Calculated properties

We ran PET-OMat-S (machine-learned potential) on LaCoNi (Imma, orthorhombic) and found that its Voigt–Reuss–Hill shear modulus is 30.75 GPa, its Young's modulus E in the Hill approximation is 82.63 GPa, its Poisson's ratio (Voigt–Reuss–Hill average) is 0.343, its polycrystalline longitudinal elastic wave velocity vl is 4.160 km/s, its aggregate shear-wave velocity VS is 2.032 km/s and its θD from the mean sound velocity is 254.4 K. When PrFeSi₂ (Cmcm, orthorhombic) is calculated with mBEEF, the total magnetic moment per atom is 0.69 μB per atom. When YCu₃P₂ (P-3m1, trigonal) is calculated with HSE06 (remark: doubtful: it includes the strain energy of another functional's geometry), the formation energy is -0.70 eV atom⁻¹. We ran PBEsol on CuAgAl₂O₄ (R-3m, rhombohedral) (1 + 1 superlattice) and found that its bulk modulus is 177 GPa. We ran PET-OMat-S (machine-learned potential) on Ir2Co3 (I4/mmm) and found that its bulk modulus is 195 GPa. We ran PBEsol on CoPt₃Al₂ (Cm, monoclinic) and found that its mean bond length at the Pt site for 12-fold coordination is 2.721 Å. We ran PBEsol on MgSnSbAs (Cc, monoclinic) (remark: doubtful: the gap is so narrow that the bands may be inverted) and found that its reciprocal of the direction-averaged inverse hole effective mass is 0.070 m0. When NbSe₂H (R3m, rhombohedral) is calculated with LDA, the electron effective mass is 0.52 m0. We ran r²SCAN on LaBrClI (P-1, triclinic) (2 + 2 superlattice) and found that its mean atomic volume is 32.4 Å^3/atom. We ran rSCAN on CoMoAs2 (P63/mmc) (remark: doubtful: it includes the strain energy of another functional's geometry) and found that its formation energy is -0.29 eV atom⁻¹. We ran HSE06 on VCo₃ (Pm-3m, cubic) (remark: doubtful: it includes the strain energy of another functional's geometry) and found that its formation energy is 0.34 eV atom⁻¹. When Zr2MoWSe8 (Pm) (1 + 1 superlattice) is calculated with LDA, the D(E) averaged from about 0.4 eV below to about 0.4 eV above EF is 0.586 states/eV per atom. We ran r²SCAN on MgZnC3 (P2/m) (1 + 1 superlattice) and found that its computed E_gap is 0.85 eV. Experimentally, SnO2 (P42/mnm) has a refractive index of 2.1. We ran SCAN+rVV10 on scrutinyite-type SnO₂ and found that its strong optical absorption onset E_onset at 10 μm⁻¹ is 4.013 eV, its reflectance R at λ = 589 nm is 13.37 %, its real refractive index (589 nm) is 2.151, its extinction coefficient κ (λ = 589 nm) is 0.053, its real refractive index (193 nm) is 2.267 and its extinction coefficient κ (λ = 193 nm) is 0.644. When BaBiN₃ (Pm-3m, cubic) is calculated with HSE06, the mean atomic volume is 16.4 Å^3/atom. When Y₂Co₃RuSi₂Ge₂ (Pm, monoclinic) (2 + 2 superlattice) is calculated with r²SCAN (remark: doubtful), the mean atomic volume is 15.6 Å^3/atom. When Hf2Zr2FeCoNi2 (Amm2) (1 + 1 superlattice) is calculated with HISS, the computed E_gap is 0.00 eV. We ran HSE06 on YBiO₃ (P3m1, trigonal) (1 + 1 superlattice) and found that its Voigt–Reuss–Hill shear modulus is 42.42 GPa, its Young's modulus E in the Hill approximation is 114.0 GPa, its Poisson's ratio (Voigt–Reuss–Hill average) is 0.344, its polycrystalline longitudinal elastic wave velocity vl is 4.742 km/s, its aggregate shear-wave velocity VS is 2.311 km/s and its θD from the mean sound velocity is 317.3 K. We ran PET-OMAD-S (machine-learned potential) on IrGaSi (P2/m, monoclinic) (1 + 1 superlattice) and found that its mean atomic volume is 14.6 Å^3/atom. When ordered CsPbAs₀.₅P₀.₅ (R3m, rhombohedral) (1 + 1 superlattice) is calculated with r²SCAN, the mean atomic volume is 37.1 Å^3/atom. We ran HSE06 on AgAuIn₄ (P-3m1, trigonal) (4 + 4 superlattice) and found that its computed E_gap is 0.00 eV. When AuAlZn (P4/mmm, tetragonal) (2 + 2 superlattice) is calculated with r²SCAN, the D(E) averaged from about 0.4 eV below to about 0.4 eV above EF is 0.318 states/eV per atom. When CaPtSi (P4/nmm, tetragonal) is calculated with r²SCAN, the formation energy is -0.84 eV atom⁻¹. When Hf2O (P-3m1) is calculated with HSE06, the D(E) averaged from about 0.4 eV below to about 0.4 eV above EF is 0.185 states/eV per atom.